Calculated properties

## HfO2 (P4_2/nmc), chromium substituting for hafnium (CrHf)
r2SCAN results
remark: this charge state isn't settled
net atomic charge of Cr from Bader analysis, defect charge state +2: 2.26 e
net atomic charge of Cr from Bader analysis, defect charge state +1: 2.17 e
net atomic charge of Cr from Bader analysis, defect charge state 0: 2.06 e
net atomic charge of Cr from Bader analysis, defect charge state -1: 1.88 e
net atomic charge of Cr from Bader analysis, defect charge state -2: 1.50 e
net atomic charge of Cr from Bader analysis, defect charge state -4: 1.12 e

## low-density amorphous InGaZnO4 (5.24 g/cm³), O atom (bonded to 1 In and 2 Ga at 1.81 to 2.15 Å), undefected host, quenched structure no. 8
r2SCAN with semicore states results
remark: such values missed their lab check; a learned potential made the glass
nuclear quadrupole coupling constant C_Q of ¹⁷O: 4.23 MHz

## zinc-blende Si0.5Ge0.5, silicon self-interstitial (Si_{i}), an ordered alloy, charge +1, spin 1/2, about C1 symmetry, nucleus: Si with 4 Ge at 2.38 to 2.40 Å, 3.47 Å from the atom with the most spin
HSE06 results
remark: this charge is never the stable one; sensitive to the k-mesh
Voronoi atomic spin population ρ: 0.018 electrons
s contribution to the site's PAW-sphere spin magnetisation: 0.002 electrons
Nd↑ − Nd↓ in the atom's PAW sphere: 0.002 electrons

## gas-phase dissociative electron attachment e⁻ + i-C3F7CN → (CF3)2CCN + F⁻, parent molecule: heptafluoroisobutyronitrile
ωB97M-V//ωB97X-D3(BJ) results
remark: not checked against measurements
thermodynamic threshold energy at 0 K: 0.83 eV

## amorphous Si3N4 with 4.3×10¹⁴ cm⁻² NH2 and 4.3×10¹⁴ cm⁻² NH, reaction [C7H5O2]* + HfCl4 → Cl* + [C7H5O2]HfCl3 at a full inhibitor layer of benzoic acid (bound by PhCOOH + NH2* → C7H5O2* + NH3; 4.3 per nm²), surface cell area 1.16 nm², p = 10 Pa
transition-state theory on optB88-vdW//r2SCAN+rVV10 results
remark: not checked against measurements; a higher saddle may lie on the way; its edge-sharing tetrahedra may be unusually reactive; one patch of a glass that a learned potential made; the slab has a lower form; with estimated vibrations
Arrhenius activation energy Ea with the adsorbed state as initial state, T = 250 °C: 2.89 eV
log k (base 10, k in s⁻¹) for the surface reaction from the adsorbed state at 250 °C: -17.1
log10(k_−1/s⁻¹) for the reverse step at 250 °C: -4.4
log10 of the probability of reaction per gas-surface collision at 250 °C: -29.5

## a-Ga-Zn-O (cation ratio Ga:Zn = 1:5), metal with the most spin at interstitial H (charge 0; with a neutral H atom or a hole on O)
LAK on r2SCAN geometries results
remark: a learned potential made the glass; the isotropic part lacks core polarization; such forms are almost never the stable ones; some sites aren't minima in HSE06; some sites ionize in HSE06
isotropic ⁶⁷Zn hyperfine coupling (mean over 9 sites where that is Zn): -34.0 MHz
isotropic ⁶⁷Zn hyperfine coupling (lowest of 9 sites where that is Zn): -64.0 MHz
isotropic ⁶⁷Zn hyperfine coupling (highest of 9 sites where that is Zn): 12.0 MHz
scatter (1σ) of the isotropic ⁶⁷Zn hyperfine coupling (over 9 sites where that is Zn): 27 MHz
isotropic ⁶⁷Zn hyperfine coupling (mean over the 3 sites where it's bonded to 3 O and 1 H): -16.0 MHz
isotropic ⁶⁷Zn hyperfine coupling (mean over the 6 sites where it's bonded to 4 O and 1 H): -43.0 MHz

## clean Mo(110), H2 adsorbed on a full inhibitor layer of ethanol (bound by EtOH → C2H5O* + ½ H2; 5.9 per nm²), surface cell area 1.54 nm², p = 10 Pa
transition-state theory on rev-vdW-DF2//r2SCAN+rVV10 results
remark: r2SCAN+rVV10 missed its lab check on layers' densities and losses; the reference surface relaxed to a lower form
log10 of the equilibrium fractional coverage by the intact molecule at 250 °C, ignoring reactions: -6.8

## a-SiO2 with a surface OH coverage of 4.1 per nm², reaction O-[C3H9Si]* + MoO2Cl2 → O-MoO2Cl* + [C3H9Si]Cl at a full inhibitor layer of (dimethylamino)trimethylsilane (bound by SiMe3(NMe2) + H* → SiC3H9* + C2H7N; 2.8 per nm²), less one molecule per cell,, surface cell area 1.45 nm², p = 10 Pa
transition-state theory on rev-vdW-DF2//r2SCAN+rVV10 results
remark: not checked against measurements; one patch of a glass that a learned potential made; the slab has a lower form; with estimated vibrations
log10 of the net rate per site in s⁻¹ at 250 °C, for this reaction in the absence of competing ones: -11.3
log10 of the net rate per site in s⁻¹ at 400 °C, for this reaction in the absence of competing ones: -8.8
log10 of the net rate per site in s⁻¹ at 550 °C, for this reaction in the absence of competing ones: -7.2

## the reaction Al(C2H5)Cl2* → Al(C2H5)Cl* + Cl* on Al-terminated Al3Ta(110)
optB88-vdW//rev-vdW-DF2 results
remark: the same calculation in rev-vdW-DF2 missed its lab check
forward activation barrier from the adsorbed reactant: 0.49 eV
Ea,app (from the gas-phase reactant): -1.58 eV

## AlN (wurtzite), Zn content 16.7% and Hf content 16.7% of cation sites, fully relaxed, single Al32Zn8Hf8N48 SQS, single domain
LDA results
remark: the same calculation in r2SCAN+rVV10 missed its lab check
piezoelectric charge coefficient (d33): 15.0 pm/V
piezoelectric charge coefficient (d31): -5.7 pm/V
piezoelectric charge coefficient (d15): -3.7 pm/V
thin-film piezoelectric coefficient d33,f along c, substrate-clamped: 9.07 pm/V

## α-Al2O3(0001) slab with a fluorinated surface holding 15.3 F per nm², reaction Al(OCH3)2* + F* + CH3OH(g) → Al(OCH3)3* + HF(g) at a top Al atom (originally bonded to 3 O and 3 F), periodic surface cell, 1.37 nm² in area
ωB97M-V//r2SCAN+rVV10 results
remark: not checked against measurements; a state may be metastable
ligand uptake energy (negative = exothermic): 0.39 eV

## gas-phase reaction TiCl3(NH2) → TiCl3 + NH2
ωB97M-V//PBE0-D3(BJ) results
remark: not checked against measurements
bond-breaking enthalpy at 298 K: 312.5 kJ mol⁻¹
ΔG_rxn at 298 K and 1 bar: 270 kJ mol⁻¹
ΔG_rxn at 500 K and 1 bar: 241 kJ mol⁻¹
ΔG_rxn at 700 K and 1 bar: 213 kJ mol⁻¹

## clean Cu(111), reaction SiH2Cl2 → SiH2Cl* + Cl* (dissociative adsorption), slab model with a 0.88 nm² lateral cell
rev-vdW-DF2//r2SCAN+rVV10 results
remark: r2SCAN+rVV10 missed its lab check on barriers
ΔE‡ (from the adsorbed state): 0.45 eV
ETS relative to separated reactants: 0.08 eV
energy barrier of the reverse step: 0.77 eV
ΔE‡_overall, largest rise from any state to a subsequent one: 0.45 eV

## Ru(Me-amd)2(CO)2/Al(CH3)3 thermal ALD process for Ru on Ru(0001), doses: 10 Pa for 2 s then 100 Pa for 10 s, with 5 s purges, Me-amd: N,N'-dimethylacetamidinate
a mean-field microkinetic model on rev-vdW-DF2 (worse than guessing on published processes) results
remark: this model missed its lab check; the model has no sink for the precursor's carbon, so any that stays limits growth; the cycles deposit an excess of the co-reactant's metal, with solid C favoured; the co-reactant alone keeps depositing its own metal
net Ru growth per cycle at 400 °C: 0.00 atoms/nm²

## Σ83 (119)[1-10] symmetric tilt grain boundary in diamond-cubic Si
HSE06 results
remark: from thin grains and few k-points, so it can be tenths of an eV off; a lower structure may exist; may depend on the cell's size
calculated energy gap: 1.44 eV
topmost occupied level with respect to the bulk VBM: -0.12 eV
lowest empty level referenced to the bulk CBM: 0.18 eV

## AlN (wurtzite), Ca content 8.33% and Ta content 4.17% of cation sites, 0 GPa, Al42Ca4Ta2N48 quasirandom supercell, single configuration
r2SCAN+rVV10 results
volumetric mass density: 3.662 g/cm^3
effective polar phonon frequency normal to the c axis: 630 1/cm
effective polar phonon frequency along c: 568 1/cm

## Al (Fm-3m), migration of the Mg_{Al}–V_{Al} pair, path: the lowest for long-range travel
r2SCAN results
remark: a rival form or path lies close; the same calculation in PBEsol missed its lab check
lowest principal value of the migration dipole tensor, P_saddle − ⟨P_ground⟩ with the ground state averaged over its orientations (positive when it dilates the lattice): -0.5 eV
intermediate principal value of the saddle-point elastic dipole tensor relative to the orientation-averaged ground state (positive = expansive): 0.8 eV
max. principal value of the migration dipole tensor, transition state minus orientational average of the ground state (> 0 for expansion): 6.1 eV

## a-Ta2O5 with a surface OH coverage of 4.7 per nm², reaction O-H* + MoF6 → O-MoF5* + HF, surface cell area 1.27 nm², p = 10 Pa
transition-state theory on HSE06-D3(BJ)//r2SCAN+rVV10 results
remark: not checked against measurements; one patch of a glass that a learned potential made; other bonds change too; the slab has a lower form
Ea,des of the gaseous product at 250 °C (Arrhenius): 0.36 eV
log10 k in s⁻¹ for the product desorption step at 250 °C: 12.1

## SiF overlayer on Rh(111), slab area 1.01 × 10⁻¹⁴ cm² per cell
RPBE//rev-vdW-DF2 results
remark: at best metastable in rev-vdW-DF2; lies above a mixture of thinner and denser layers in rev-vdW-DF2
adlayer energy of formation normalized per adsorbate, 13.9 adsorbates per nm², reference gases HF, SiH4 and H2: -1.42 eV

## unsupported 6-cation-layer slab model of the brookite TiO2 (001) surface, top and bottom surfaces each with 1 NH3 added per 50 Å², Miller indices of the 9.2 × 5.4 × 5.1 Å cell
LDA on r2SCAN+rVV10 geometries results
remark: not checked against measurements; sensitive to the arrangement of H
vacuum-level difference ΔE_vac between the two sides (absolute value): 0.00 eV

## superlattice built from repeated rutile TiO2/SnO2 (001) bilayers, 1 and 1 cation planes in turn, stress-free, space group Cmm2, the ideal rutile cell's axes a ≤ b, single domain at 0 K and fixed strain
PBEsol results
remark: the same calculation in r2SCAN+rVV10 missed its lab check; undoped rutile TiO2 comes out much too soft
minimum eigenvalue of the total (electronic + ionic) dielectric tensor: 19.5
middle eigenvalue of ε_static: 25.7
largest principal zero-frequency dielectric constant: 42.4

## model structure 2 for the SiO2-on-Si(111) system, Si atom (bonded to 4 O at 1.61 to 1.63 Å; 1.4 Å into the amorphous SiO2 from the interface) in a stack
PBEsol ΔSCF on HSE06 geometries results
remark: atoms' shifts narrowly missed their lab check; one small model of the interface; the frozen core made Si's shifts 12% too large in test molecules; includes this model's interface dipole
Si 2p chemical shift from the average binding energy in the bulk-like region of the elemental Si: 3.20 eV
Si 2p binding-energy shift in the initial-state approximation, referenced to the mean line inside the silicon: 1.29 eV
final-state contribution to the Si 2p core-level shift relative to the mean line inside the silicon: 1.91 eV

## monoclinic (P21/c) ZrO2 with Al on 12.5% and Ti on 6.25% of cation sites and compensating vacancies on 3.12% of O sites, 0 GPa, Zr26Al4Ti2O62 quasirandom supercell, single configuration
r2SCAN results
remark: not checked against measurements
ΔE vs. Pca2_1: -54.0 meV per formula unit

## a-In-Zn-O (cation ratio In:Zn = 1:1), In atom (bonded to 5 O; to 6 O without the defect; 2.29 Å from the defect) at an O vacancy (charge +2; the missing O was bonded to 4 In; nearest metals In at 2.3 Å, In at 2.3 Å, In at 2.3 Å, In at 2.5 Å and In at 3.3 Å)
LAK on r2SCAN geometries results
remark: such values missed their lab check, which had only other elements; a learned potential made the glass; the structure isn't a minimum in HSE06; includes a lasting rearrangement of the glass
quadrupole coupling constant C_Q of ¹¹⁵In: 280 MHz

## gas-phase reaction ZrF(NMe2)3 → Zr(NMe2)3 + F
PBE0-D3(BJ) results
d(Zr-F) to the leaving ligand in the reactant: 1.947 Å
Σ(Wiberg-Mayer bond orders) to the leaving ligand: 0.72
relaxed force constant of the bond that breaks: 317 N/m
net Bader charge on the leaving group in the reactant: -0.76 e
electronic dissociation energy to unrelaxed fragments: 670 kJ mol⁻¹

## the reaction Al(CH2CHCH2)(C2H5)* → Al(C2H5)* + CH2CHCH2* on Al/Rh-terminated RhAl(110)
harmonic transition-state theory on RPBE//rev-vdW-DF2 results
remark: a bond is so stretched that an adsorbate may be little more than its pieces
log10 of the forward rate constant in s⁻¹ at 200 °C: 10.3
log10 of the forward rate constant in s⁻¹ at 300 °C: 10.7
log10 of the forward rate constant in s⁻¹ at 400 °C: 11.0

## interface model of orthorhombic Hf0.5Zr0.5O2(100) on a-SiO2, interstitial H (charge -1; 1.1 Å into the orthorhombic Hf0.5Zr0.5O2 from the interface; nearest its centre are H at 0.0 Å, Zr at 2.0 Å and Hf at 2.0 Å) in a stack
PBEsol on HSE06 geometries results
remark: atoms' shifts narrowly missed their lab check; one small model of the interface; the alloy is an ordered stand-in
change in O 1s binding energy on introducing the defect (initial-state model, single atom, higher in value of 2 kinds of site 2.5 Å from the defect centre): -0.04 eV
initial-state contribution to the defect-induced O 1s binding-energy shift of an atom 2.6 Å from the defect's center: -0.17 eV
initial-state contribution to the defect-induced Zr 3d binding-energy shift of an atom 2.7 Å from the defect's center: -0.22 eV
initial-state contribution to the defect-induced O 1s binding-energy shift of an atom 2.8 Å from the defect's center: -0.27 eV
initial-state contribution to the defect-induced O 1s binding-energy shift of an atom 2.9 Å from the defect's center: -0.19 eV
initial-state contribution to the defect-induced Hf 4f binding-energy shift of an atom 3.0 Å from the defect's center: -0.19 eV

## reaction Ti(N(CH3)2)(Cp)* → Ti(Cp)* + N(CH3)2* on Si/Ti-terminated C54-TiSi2(131) (axes a < b < c)
rev-vdW-DF2 results
remark: this method missed its lab check
forward activation barrier from the adsorbed reactant: 1.36 eV

## clean NiSi(010) (Pnma setting, b the shortest axis), Mo atom (bonded to 5 Cl, and to 2 Si of the surface) of intact adsorbed MoCl5, areal coverage of 0.89 per square nanometer
r2SCAN on r2SCAN+rVV10 geometries results
remark: the thin slab distorts; the surface is metastable, as it has a lower form; partly dissociated, with a bond stretched by over 18%; at best metastable, as a reacted form is lower
ground-state q_Bader(Mo): 1.35 e
Q_Bader of Mo (final state, incl. core-hole charge): 0.92 e
Mo atomic spin moment (ground state): 1.66 Bohr magnetons
local spin moment of Mo in the presence of the core hole: 0.70 Bohr magnetons
gain in QTAIM electron population of the adsorbate due to the core hole (exaggerates the charge transfer): 1.24

## the intermediate in the aqueous oxidation of the Si-H bond of Si(GeH3)2F-H (a cluster model of SiGe) by peracetic acid, 3 further explicit waters, etchant at 1 mol/L, multistep oxidation; at this point: adduct
B3LYP-D4/C-PCM results
Si-H bond distance (bond to the leaving group): 1.487 Å
d(Si–O) of the new bond: 1.921 Å
bond angle between the newly attached and departing groups: 89 degrees